First-principles data

crystal & symmetry & system & theory & remark & ΔE$_{sub}$ [eV] \\
\hline
CuPdSr$_2$As$_2$ & P$\bar{6}$m2 & point defect La$_{\mathrm{Sr}}$, 1 in 8 & PET-MAD-S 1.6 (machine-learned potential) & - & -0.8 \\
La5Pt2Sn & Fmmm & K substituting for La (3-fold site), 1 in 20 & r2SCAN+rVV10 & - & 1.5 \\
Ag4TeO4S & P213 & Pb substituting for Ag (3-fold site), 1 in 16 & vdW-DF2 & doubtful: it includes the strain energy of another functional's geometry & -0.8 \\
Ni$_3$La$_4$O$_8$ & Fmmm & point defect Cl$_{\mathrm{O}}$ (site 1 of 3), 1 in 16 & r2SCAN & doubtful & 2.0 \\
KLa2TaO6 & C2/m & S substituting for O (site 1 of 4), 1 in 24 & SevenNet-0 (machine-learned potential) & - & 4.1 \\
Ir3NiSi2 & P-4m2 & Ge substituting for Si, 1 in 8 & r2SCAN+SOC & doubtful: it includes the strain energy of another functional's geometry & 1.4 \\
PtHfSi & Pnma & point defect Bi$_{\mathrm{Hf}}$, 1 in 8 & optPBE-vdW & - & 4.3 \\
Sc$_3$S$_4$ & P$\bar{1}$ & point defect Br$_{\mathrm{S}}$ (5-fold site), 1 in 16 & HSE06 & - & 1.7 \\
KZn2BO3Br2 & R32 & S substituting for O, 1 in 12 & PBEsol & - & 2.8 \\
Cu$_2$MgSiS$_3$Se & Cm & point defect As$_{\mathrm{S}}$ (site 2 of 2), 1 in 12 & r2SCAN & - & 2.1 \\
Zr$_5$C$_4$N & C2/m & point defect Ge$_{\mathrm{C}}$ (site 2 of 2), 1 in 12 & PBEsol & - & 2.5 \\
AuYLaSi$_3$ & Fmmm & point defect Cd$_{\mathrm{Au}}$, 1 in 4 & HSE06 & - & 1.8 \\